DFT results

AlB2-type BaGa2 [P6/mmm], (10-11) surface | DFT (PBE) | specific surface energy 0.57 J/m²
InGaS₃ (010) [#36] | r²SCAN+rVV10 | specific surface energy 0.13 J/m²